Computed values

At the optB88-vdW level, Cd2HgSeTe2 [Imm2] shows a formation energy of -0.3 eV/atom. At the SCAN level, GeSSe [P-3m1] (remark: doubtful: it includes the strain energy of another functional's geometry) shows a formation energy of -0.2 eV/atom. At the DFT-LDA level, Sc4In2AlN7 [R3m] (remark: doubtful: it includes the strain energy of another functional's geometry) shows a formation energy of -1.5 eV/atom. According to HSE06 hybrid DFT, VWPd2 [Cmmm] has a formation energy of -0.1 eV/atom. According to mBEEF, HfTi4NbN6 [P4/mmm] (remark: doubtful: it includes the strain energy of another functional's geometry) has a formation energy of -1.7 eV/atom. At the r2SCAN meta-GGA level, HfTaNbAu [I4/mmm] shows a formation energy of -0.2 eV/atom. At the DFT-LDA level, Y2H2O2SeS [Pm] (remark: doubtful: it includes the strain energy of another functional's geometry) shows a formation energy of -2.2 eV/atom. According to PET-MAD-S 1.6+D3(BJ) (machine-learned potential), PSCl [P3m1] has a formation energy of -0.3 eV/atom.